First-principles data

Crystal, Symmetry, Case, Method, Remark, Result
pair of neutral Pd and Pt atoms in vacuum, -, "Φ = V/VC, with VC the bare-nucleus Coulomb repulsion, lowest electronic state found", scalar-relativistic r2SCAN, not checked against measurements, V(r)/[Z₁Z₂e²/(4πε₀r)] at a separation of 0.9 Å 0.00751; V(r)/[Z₁Z₂e²/(4πε₀r)] at a separation of 1 Å 0.00510
polar orthorhombic (Pca21) Hf0.5Zr0.5O2 with Ba on 3.12% of the cation sites and compensating vacancies on 1.56% of the O sites, -, "(111) film at -2% biaxial strain, one quasi-random Zr16Hf15BaO63 cell, single domain, axis 1 the long one and 3 along the polarization as counted from fluorite", DFT-PBEsol, not checked against measurements, e33 -2.03 C m⁻²; e31 -1.23 C m⁻²; e32 -1.96 C m⁻²; e15 -0.16 C m⁻²; e24 0.70 C m⁻²
"hydroxylated monoclinic HfO2(-111), with 2.3 terminal OH and 2.3 bridging OH per nm²", -, "reaction OH* + CF3COOH → O2CCF3* + H2O (surface group's replacement), 1.31 nm² cell", r2SCAN+rVV10, not checked against measurements, "ΔE_rxn from the separated reactants to the separated products -0.94 eV; reaction energy at the most stable site found, from separated reactants to separated products -1.24 eV; reaction energy to the adsorbed product state, referenced to the separated reactants, before desorption -2.21 eV; E_des of the gaseous product 1.27 eV"
5-layer stack of WSe2 in AbA CaC AbA BcB CbC stacking, -, "stacking listed bottom to top, anions in uppercase", HSE06 on r2SCAN+rVV10 geometries, not checked against measurements, valence band maximum at the Γ point with respect to the top-surface vacuum level -5.276 eV; fraction of the VBM probability density in layer 1 from the bottom 2 %; fraction of the VBM probability density in layer 2 from the bottom 13 %; fraction of the VBM probability density in layer 3 from the bottom 34 %; fraction of the VBM probability density in layer 4 from the bottom 40 %; fraction of the VBM probability density in layer 5 from the bottom 11 %
the reaction Ru(cyclo[CH2CHCHCHCHCH])* → Ru* + cyclo[CH2CHCHCHCHCH]* on Ru(0001) precovered with 9.8 O per nm², -, 1.02 nm² cell, harmonic transition-state theory on optB88-vdW//rev-vdW-DF2, "the same calculation in rev-vdW-DF2 missed its lab check on clean surfaces' barriers; the layer rearranges into a higher form than its reference, and a lower one may exist; an adsorbed state may be short-lived; the barrier may be too high, as the path starts above the reactants' lowest state; DFT didn't follow the whole path", "log10 kb (s⁻¹ per site, unit coverages) at 300 °C -3.7"
wurtzite-type GaN with zinc substituted on 8.33% and silicon on 8.33% of the cation sites, -, "stress-free, Ga40Zn4Si4N48 SQS supercell, one configuration", DFT-PBEsol, the same calculation in HSE06 missed its lab check, calculated band gap (counting any defect levels) 1.53 eV
bilayer model 2 of a-HfO2 on top of a-SiO2, -, O atom (bonded to 2 Si at 1.58 to 1.60 Å with an angle of 164°; 5.9 Å into the amorphous SiO2 from the interface) in a stack, PBEsol ΔSCF on HSE06 geometries, atoms' shifts narrowly missed their lab check; one small model of the interface; includes this model's interface dipole, ΔBE(O 1s) vs. the amorphous HfO2 interior mean 1.88 eV; initial-state shift ΔEB of the O 1s level relative to its mean in the interior of the amorphous HfO2 0.12 eV; total minus initial-state O 1s core-level shift (both relative to the mean line inside the amorphous HfO2) 1.76 eV
interstitial H near the interface of pseudomorphic Al0.25Ga0.75N on GaN(0001), -, "2.7 Å into the GaN from interface 1, the Ga face, (0001), of GaN against Al0.25Ga0.75N, bonded to 1 N at charge +1, bonded to 3 Ga at charge -1", DFT-HSE06, one site in one model; shallow levels aren't counted; its depth differs with its charge, stable charge state at the VBM of GaN 1 e; lowest-energy charge state with the Fermi level at the GaN CBM -1 e
the gas-phase reaction Sc(OEt)3 → ScH(OEt)2 + MeCHO, -, -, transition-state theory on ωB97M-V//PBE0-D3(BJ), not checked against measurements; the saddle lies below the separated products, decadic logarithm of k∞ in s⁻¹ at a temperature of 200 °C -8.2; decadic logarithm of k∞ in s⁻¹ at a temperature of 300 °C -3.6; decadic logarithm of k∞ in s⁻¹ at a temperature of 400 °C -0.3
non-crystalline In–Ga–Zn oxide with [In]:[Ga]:[Zn] = 4:2:3, -, "O atom (bonded to 4 In; 3.91 Å from the defect) at interstitial H (charge +1; as a hydroxyl; nearest metals Zn at 2.5 Å, Zn at 2.7 Å, Zn at 2.8 Å, In at 2.9 Å and Ga at 3.6 Å)", LAK on r2SCAN geometries, such values missed their lab check; a learned potential made the glass, oxygen-17 quadrupolar coupling C_Q 1.47 MHz
low-density amorphous structure of InGaZnO4 at 5.24 grams per cubic centimetre, -, "In atom (bonded to 5 O; 4.00 Å from the defect) at an O vacancy holding one H (charge +1; as H on metal; the missing O was bonded to 1 In and 2 Zn; nearest metals Zn at 1.8 Å, In at 2.2 Å, Zn at 2.9 Å, Ga at 3.1 Å and Ga at 3.2 Å)", DFT-r2SCAN, "such values missed their lab check, which had only other elements; a learned potential made the glass; the sign means little, as η is near 1", ¹¹⁵In quadrupolar coupling constant C_Q 89 MHz; quadrupolar asymmetry 0.90
the gas-phase reaction GaCl3(PMe3) → GaCl3 + PMe3, -, -, ωB97M(2)//PBE0-D3(BJ), this method missed its lab check, BDE at 298 K 147.0 kJ mol⁻¹
MgO, Fm-3m, "iron atom occupying a magnesium lattice site, most stable geometry for each charge state", DD-r2SCAN, the supercell may bias an open shell's anisotropy; not checked against measurements, "one third of the trace of the isotropic elastic dipole tensor, Tr(P)/3, in the +1 charge state with the Fermi energy at the valence-band edge (positive if the defect expands the lattice) 0.6 eV"
antipolar orthorhombic (Pbca) Hf0.5Zr0.5O2 with Ti on 6.25% of the cation sites, -, "clamped to the polar phase's (111) plane at 0% biaxial strain, in its own lowest orientation, one quasi-random Hf15Zr15Ti2O64 cell", r2SCAN+rVV10, not checked against measurements, energy above the polar Pca2_1 film -12.8 meV per formula unit
gaseous ZrI2⁻, -, anion of: zirconium diiodide, ωB97M-V//ωB97X-D3(BJ), a ground state's spin is unsure, ground-state multiplicity 2
O at the Σ3 (112)[1-10] symmetric tilt grain boundary (coherent twin) in bcc Mo, -, 1.37 solute atoms per nm², RPBE, the same calculation in r2SCAN missed its lab check, solute segregation energy from its most stable site in bulk Mo to the most favourable segregation site (negative for exothermic segregation) -1.38 eV
solid Sn(C7H5O2)(Me)3 (C7H5O2 has SMILES O=c1cccccc1[O-]), -, 4 formula units per primitive cell of the P21/c molecular crystal, rev-vdW-DF2, -, mean distance between bonded tin and oxygen atoms 2.258 Å; mean distance between bonded tin and carbon atoms 2.171 Å; closest intermolecular C···H contact 2.73 Å; closest intermolecular O···H contact 2.46 Å; closest intermolecular C···C contact 3.43 Å; closest intermolecular Sn···C contact 4.29 Å
α-cristobalite SiO2 cut along the (101) plane and hydroxylated to 4.9 Q³ Si–OH groups per nm², -, "etch step (*O)3Si(NH2) + H2O(g) → (*O)3Si(OH) + NH3(g) (H2O replacing NH2), simulation cell of 1.63 nm²", transition-state theory on HSE06-D3(BJ)//r2SCAN+rVV10 with a CCSD(T) cluster correction, r2SCAN+rVV10 missed its lab check on barriers, "log₁₀[r(1 Torr, 25 °C)/s⁻¹] for reaction from the gas phase (r per free site) -13.5; log₁₀[r(1 Torr, 250 °C)/s⁻¹] for reaction from the gas phase (r per free site) -6.6; log₁₀[r(1 Torr, 600 °C)/s⁻¹] for reaction from the gas phase (r per free site) -2.8; log10 of the elementary-step rate constant in s⁻¹ from the adsorbed state at T = 25 °C -12.9; log10 of the elementary-step rate constant in s⁻¹ from the adsorbed state at T = 250 °C -1.6; log10 of the elementary-step rate constant in s⁻¹ from the adsorbed state at T = 600 °C 4.5"
Al_Zr–V_O pair at the 180° (010) DW in polar o-phase ZrO2 (Pca2_1), -, "tetragonal distortion in phase across the boundary, polar layers not offset, net charge +1, pair at nonpolar parent coordinates (0, 0, 0) and (-0.25, -0.25, 0.25), O site of coordination number 3, 54 Å² of boundary per pair", HSE06 on r2SCAN+rVV10 geometries, "not checked against measurements; uncorrected for its images' field, which can attract the wall", absolute domain-to-domain energy difference of the defect 0.102 eV
polar orthorhombic ZrO2 (space group 29) with cation-site Sc at 6.25% and compensating O vacancies on 1.56% of the O sublattice, -, "(001) epitaxial film, biaxial strain of +1%, alloy modelled by one Zr30Sc2O63 SQS, spatially uniform switching by oxygen transit through the metal planes, via Pbcm", HSE06 on r2SCAN+rVV10 geometries, -, calculated band gap (at the transition state) 4.71 eV
transition state of the gas-phase reaction Ti(N(CH3)2)4 + Si(OH)(NH2)3 → Ti(OSi(NH2)3)(N(CH3)2)3 + HN(CH3)2, -, singlet path; second reactant: a molecular model of a silanol on nitride; surface modeled: silicon nitride, ωB97X-D3(BJ), -, forming H–N bond length 1.52 Å; Mayer bond order between the bond-forming H and N atoms 0.19
otherwise H-covered Ge(110), -, "reaction Si3H8(g) → Si2H5* + SiH3* (dissociative adsorption) at two bonded surface atoms (bare Ge and bare Ge), 1.36 nm² cell", r2SCAN+rVV10, not checked against measurements, E_ads of the unreacted molecule (negative = bound) -0.54 eV; energy change on going from the separated reactants to the product -1.99 eV
amorphous In-Ga oxide (In:Ga = 3:1), -, "O atom (neighbours Ga at 1.82 Å (which has 5 O), In at 2.06 Å (7 O), In at 2.10 Å (6 O)), defect-free, quenched sample 2, 1 eV broadening, energy scale calibrated to ZnO's measured peak", r2SCAN with a full core hole, such values missed their lab check; a learned potential made the glass, "photon energy at which the O K-edge absorption cross section first reaches 0.25 Mb 531.58 eV; centre of gravity of the oxygen K-edge X-ray absorption spectrum over 528–548 eV 539.28 eV; E_peak (O K-edge XAS, peak 1 of 3) 532.8 eV; energy of the 2nd of 3 peaks in the O K-edge XANES 539.0 eV; energy position of peak 3 of 3 in the O K-edge absorption spectrum 543.0 eV"
pair of neutral Ne and Hg atoms in vacuum, -, "energies in the center-of-mass system, collision at zero impact parameter, lowest state found", scalar-relativistic r2SCAN, not checked against measurements, classical turning point at 1 eV 2.169 Å; classical turning point at 3 eV 1.872 Å; classical turning point at 10 eV 1.558 Å; classical turning point at 30 eV 1.290 Å; classical turning point at 100 eV 1.004 Å; classical turning point at 300 eV 0.759 Å
amorphous HfO2 layer contacted on both sides by W(110), -, Hf atom (bonded to 6 O at 2.04 to 2.25 Å; 3.1 Å into the amorphous HfO2 from the electrode's outer plane) in a stack, r2SCAN ΔSCF, "atoms' shifts narrowly missed their lab check; one small model of the interface; the stack has a lower, rebuilt form; the shift's zero is unsure by a few tenths of an eV; the frozen core made Hf's shifts 21% too large in test molecules", ΔEB(Hf 4f) relative to the a-HfO2 average taken 3–5.5 Å from the metal electrode -0.24 eV
gaseous WO2Me2, -, name: dimethyldioxotungsten, CCSD(T)//ωB97X-D3(BJ), not checked against measurements, IE_v 11.06 eV; adiabatic ionization energy 10.42 eV; electron affinity (vertical) 0.63 eV; adiabatic electron affinity 1.22 eV; vertical electron detachment energy of the anion 1.78 eV
the reaction 1/2 [RhCl3]2(g) + 3/4 Si2H6(g) → Rh(s) + 3/2 SiCl2(g) + 9/4 H2(g), -, -, optB88-vdW//rev-vdW-DF2, "this method missed its lab check, putting depositions too far uphill", "E_elec(products) − E_elec(reactants) -1.97 eV; Gibbs reaction energy at 200 °C, all gases at 1 bar each -3.57 eV; Gibbs reaction energy at 300 °C, all gases at 1 bar each -3.87 eV; Gibbs reaction energy at 400 °C, all gases at 1 bar each -4.16 eV"
the gas-phase dissociative ionization e⁻ + MnOF2 → MnOF + F⁺ + 2 e⁻, -, -, PBE0-D3(BJ)//ωB97X-D3(BJ), not checked against measurements; the double hybrid and the other functionals disagree, thermochemical threshold Eth(0 K) 21.43 eV
otherwise H-saturated Ge(001)(2×1), -, "reaction SiH2Cl2(g) → SiH2Cl* + Cl* (dissociative adsorption; SiH2Cl goes to the Ge atom and Cl to the Sn atom) at the two atoms of one dimer (bare Ge and bare Sn), A = 2.56 nm² per surface cell", r2SCAN+rVV10, -, "R(Si-Ge) in the transition-state geometry, new bond 2.61 Å; R(Cl-Sn) in the transition-state geometry, new bond 2.58 Å; TS bond length of the Si–Cl bond that is cleaved 2.39 Å; lower bound on ν‡ (imaginary mode, absolute value) 145 cm-1"
neutral complex [Ti(C10H12N2O8)(H2O)] in water, -, "distorted pentagonal bipyramidal, singlet, ligand bound by 2 amine N and 4 carboxyl O; ligand, in any protonation state: ethylenediaminetetraacetate", B3LYP-D4/C-PCM with no outer waters, -, bond distance d(O–H) for the H with the most positive atomic charge 0.971 Å; ZPE correction 698.4 kJ mol⁻¹; CN(Ti) 7
Si2Ti, Fddd, "structure type C54, axis convention c > a > b, shear plane (011), shear direction [01-1], other σij = 0", DFT-r2SCAN, -, separation of the titanium–silicon neighbours most extended by the load when sheared to 17.5% strain 2.972 Å
SiO* → O* + Si* on the Si-terminated (110) surface of Mo3Si, -, -, optB88-vdW//rev-vdW-DF2, the same calculation in rev-vdW-DF2 missed its lab check, barrier height from the adsorbed reactant to the transition state 0.72 eV; transition-state energy relative to the gas-phase reactant -1.80 eV